First-principles data

Sr2Bi2O5 (space group P21/c) was studied in r²SCAN shifted to the HSE06 gap, where its index of refraction at 589 nm approximately perpendicular to the bc-plane equals 2.18, its RI at 589 nm (along b) equals 2.23 and its n at 589 nm along the indicatrix axis 9° from the crystallographic c axis equals 2.37.
Within r²SCAN+rVV10 shifted to the HSE06 gap, TcCl2F5 (space group P-1) is found to have an index of refraction at 589 nm along a principal axis tilted 16° from a of 1.73, a refractive index at 589 nm for light polarized at 9° to b of 1.93 and a n at 589 nm along the indicatrix axis 29° from the crystallographic c axis of 2.24.
Within r²SCAN+rVV10 shifted to the HSE06 gap, monoclinic PdPb2Br6 (space group P21/c) is found to have an index of refraction at 589 nm along a principal axis tilted 14° from a of 2.53, a RI at 589 nm (along b) of 2.67 and a n at 589 nm along the indicatrix axis 14° from the crystallographic c axis of 2.74.
monoclinic ScAgTe2 (space group P2/m) was studied in r²SCAN+rVV10 shifted to the HSE06 gap, where its n at 589 nm along the indicatrix axis 3° from the crystallographic c axis equals 3.53, its index of refraction at 589 nm approximately perpendicular to the bc-plane equals 3.99 and its RI at 589 nm (along b) equals 4.01.
rhombohedral CmBN2 (space group R-3c) was studied in r²SCAN shifted to the HSE06 gap, where its no(589 nm) equals 2.65 and its n (E ∥ c, λ = 589 nm) equals 2.57.
Within r²SCAN shifted to the HSE06 gap, TlInAs2O7 (space group P-1) is found to have a refractive index at 589 nm for light polarized at 43° to b of 1.86, an index of refraction at 589 nm along a principal axis tilted 36° from a of 1.87 and a n at 589 nm along the indicatrix axis 53° from the crystallographic c axis of 1.87.
trigonal InCeSrCl6 (space group P-31c) was studied in r²SCAN+U shifted to the HSE06 gap, where its no(589 nm) equals 1.68 and its n (E ∥ c, λ = 589 nm) equals 1.65.
triclinic CsPH (space group P1) was studied in r²SCAN+rVV10 shifted to the HSE06 gap, where its n at 589 nm along the indicatrix axis 35° from the crystallographic c axis equals 1.91, its index of refraction at 589 nm along a principal axis tilted 7° from a equals 1.94 and its refractive index at 589 nm for light polarized at 43° to b equals 2.15.
Within r²SCAN+rVV10 shifted to the HSE06 gap, monoclinic Al2BaAs2 (space group P21/c) is found to have a n(589 nm) for E ⊥ bc of 3.75, a n (E ∥ c, λ = 589 nm) of 4.03 and a RI at 589 nm (along b) of 4.09.
Within r²SCAN+U shifted to the HSE06 gap, monoclinic FeKB4O6F3 (space group P21/c) is found to have an index of refraction at 589 nm along a principal axis tilted 3° from a of 1.56, a RI at 589 nm (along b) of 1.59 and an index of refraction at 589 nm almost perpendicular to the ab-plane of 1.59.
Tl3Sr2NpS6 (space group C2/m) was studied in r²SCAN+rVV10 shifted to the HSE06 gap, where its index of refraction at 589 nm along a principal axis tilted 24° from a equals 2.95, its RI at 589 nm (along b) equals 3.28 and its n at 589 nm along the indicatrix axis 42° from the crystallographic c axis equals 3.37.
Within r²SCAN shifted to the HSE06 gap, Sr3TcH7 (space group P63/mmc) is found to have a no(589 nm) of 2.18 and a n (E ∥ c, λ = 589 nm) of 2.15.
Li3YBi2Se6 (space group C2/m) was studied in r²SCAN shifted to the HSE06 gap, where its index of refraction at 589 nm almost perpendicular to the ab-plane equals 3.31, its index of refraction at 589 nm along a principal axis tilted 3° from a equals 3.55 and its RI at 589 nm (along b) equals 3.56.
monoclinic Bi4Te5S (space group Cm) was studied in r²SCAN+rVV10 shifted to the HSE06 gap, where its RI at 589 nm (along b) equals 6.93, its index of refraction at 589 nm almost perpendicular to the ab-plane equals 7.27 and its index of refraction at 589 nm along a principal axis tilted 3° from a equals 6.92.
Rb2NaGaBi2 (space group Ibam) was studied in r²SCAN shifted to the HSE06 gap+SOC, where its a-axis refractive index at 589 nm equals 2.82, its RI at 589 nm (along b) equals 3.16 and its n (E ∥ c, λ = 589 nm) equals 3.52.
monoclinic Cs2GeB4S9 (space group C2) was studied in r²SCAN+rVV10 shifted to the HSE06 gap, where its n at 589 nm along the indicatrix axis 4° from the crystallographic c axis equals 2.08, its RI at 589 nm (along b) equals 2.14 and its index of refraction at 589 nm approximately perpendicular to the bc-plane equals 2.20.